Simulation summary

With r2SCAN meta-GGA, we obtain for Zn substituting for Pd in La6Rh4Pd [I-42m] (1 in 4) (remark: doubtful: the cells may differ in a second way, such as a distortion that only some of them made, so their differences needn't come from the stated change) a substitution energy of 0.8 eV. Calculations on the point defect Sb_Mo in monoclinic Al5Mo [C2/c] (1-in-6 replacement) with HSE06 hybrid DFT (remark: doubtful: it includes the strain energy of another functional's geometry) yield a substitution energy of 4.8 eV. Calculations on the point defect Zn_Cd in orthorhombic CdSr2O3 [Imm2] (1-in-5 replacement) with DFT (PBEsol) yield a substitution energy of -0.3 eV. With DFT-LDA, we obtain for the point defect Se_S in orthorhombic InKS [Cmcm] (1-in-12 replacement) (remark: doubtful: it includes the strain energy of another functional's geometry) a substitution energy of 0.4 eV. With PET-MAD-S 1.6 (machine-learned potential), we obtain for the point defect Ba_Ta in beta-Ta2N (1-in-18 replacement) a substitution energy of 5.7 eV. Calculations on the point defect Al_Co in orthorhombic Co2La5Te [Fmmm] (1-in-8 replacement) with DFT (PBEsol) yield a substitution energy of -0.6 eV. With DFT (PBEsol), we obtain for the point defect B_C in TlHf2C MAX phase (1-in-8 replacement) a substitution energy of 1.1 eV. With BLYP, we obtain for the point defect Si_Ge in trigonal TaGe2 [P3212] (1-in-18 replacement) (remark: doubtful: it includes the strain energy of another functional's geometry) a substitution energy of -0.2 eV. With r2SCAN+rVV10, we obtain for the point defect Pd_In in CuAu-ordered InCuS2 [P-4m2] (1-in-8 replacement) a substitution energy of 2.0 eV. Calculations on Li substituting for Mg (next to 2 Ag, 9 Mg and 3 Rh) in Mg3RhAg [C2/c] (1 in 18) with DFT (PBEsol) yield a substitution energy of 0.3 eV. With r2SCAN meta-GGA, we obtain for In substituting for Mg (13-fold site) in Mg6RhAg [C2/m] (1 in 24) a substitution energy of -0.2 eV. Calculations on In substituting for Al in YAlGeO5 [Pbam] (1 in 4) with AM05 (remark: doubtful: it includes the strain energy of another functional's geometry) yield a substitution energy of 5.0 eV. With WC, we obtain for In substituting for Ga (9-fold site) in MnGa5 [I4/mcm] (1 in 20) (remark: doubtful: it includes the strain energy of another functional's geometry) a substitution energy of 0.3 eV. Calculations on the point defect S_Te in tetragonal Cu2AuGeTe4 [I-42m] (1-in-16 replacement) with r2SCAN meta-GGA yield a substitution energy of -0.2 eV. With PET-MAD-S 1.6 (machine-learned potential), we obtain for the point defect Bi_S (next to 1 Ag, 1 Cd and 2 In) in monoclinic InCd2AgS4 [Cm] (1-in-16 replacement) a substitution energy of 2.2 eV. Calculations on the point defect S_Se in chalcopyrite AlCuSe2 [I-42d] (1-in-16 replacement) with SevenNet-0 (machine-learned potential) yield a substitution energy of -0.3 eV. With TM, we obtain for the point defect Zr_Hf in trigonal HfYB4 [P-3m1] (1-in-9 replacement) (remark: doubtful: it includes the strain energy of another functional's geometry) a substitution energy of 0.1 eV. Calculations on the point defect Mo_Cu in stannite ZnCu2GeS4 (1-in-10 replacement) with r2SCAN+rVV10 yield a substitution energy of 2.8 eV. Calculations on Ni substituting for Cu (site 1 of 2) in Cu3AsS4 [Pmn21] (1 in 12) with DFT (PBEsol) yield a substitution energy of 0.1 eV. Calculations on the point defect Sc_Ti in cubic Ir6Ti2B [Fm-3m] (1-in-8 replacement) with MACE-MPA-0 (machine-learned potential) yield a substitution energy of -0.3 eV. Calculations on the point defect Ti_As in a sheet of InAsS3 (1-in-4 replacement) with MACE-MPA-0 (machine-learned potential) yield a substitution energy of -3.0 eV. Calculations on the point defect Fe_W in orthorhombic WO3 [Pbcn] (1-in-8 replacement) with r2SCAN meta-GGA yield a substitution energy of 7.7 eV. Calculations on the point defect Hf_Sc in trigonal In4Pd2Sc3 [P3] (1-in-9 replacement) with DFT (PBEsol) yield a substitution energy of 0.9 eV. Calculations on Sc substituting for Hf in Ba2HfTe4 [P21/m] (1 in 4) with r2SCAN+rVV10 (remark: doubtful) yield a substitution energy of -0.1 eV.